Calculated properties

hydroxylated low-cristobalite SiO$_{2}$(101) with 4.9 non-geminal silanols per nm², etch step (*O)3SiF + HF(g) + H2O(g) → (*O)2SiF2 + *OH + H2O(g) (HF breaking the Si-O back bond, with H2O as the proton's relay), 1.63 nm^2 surface supercell
functional: rev-vdW-DF2//r2SCAN+rVV10
remark: not checked against measurements
total adsorption energy of both molecules before reaction, negative if bound: -1.25 eV
overall reaction energy, separated reactants to separated products: 0.20 eV
minimum ΔE$_{rxn}$ over the sites sampled (separated reactants → separated products): -0.36 eV
ΔE$_{rxn}$ (separated reactants → adsorbed products, before desorption): -0.26 eV

amorphous InGaZnO$_{4}$ (a-InGaZnO$_{4}$), O atom (bonded to 1 In, 1 Ga and 1 Zn; 3.04 Å from the defect) at an O vacancy (charge 0; the missing O was bonded to 1 In, 1 Ga and 1 Zn; nearest metals Ga at 1.8 Å, In at 2.1 Å, Zn at 2.4 Å, Ga at 2.8 Å and Ga at 3.2 Å)
functional: HSE06 on r2SCAN geometries
remark: such values missed their lab check; a learned potential made the glass; it may ionize in a larger cell
nuclear quadrupole coupling constant C_Q of ¹⁷O: 5.99 MHz